{"compound": "Tl3(SeO3)F", "space_group": "R3m", "method": "HSE06 hybrid DFT", "theoretical bandgap energy [eV]": 3.02}
{"compound": "LaRhSi", "space_group": "P4/nmm", "method": "r2SCAN meta-GGA", "theoretical bandgap energy [eV]": 0.00, "measured": "LaRhSi (cubic, P213): band gap = 0 eV (a metal, no gap)"}
{"compound": "Na2PbTeO6", "space_group": "R-3", "method": "HSE06 hybrid DFT", "theoretical bandgap energy [eV]": 1.97}
{"compound": "Ce3TiBi5", "space_group": "P6_3/mcm", "method": "r2SCAN+rVV10", "theoretical bandgap energy [eV]": 0.00}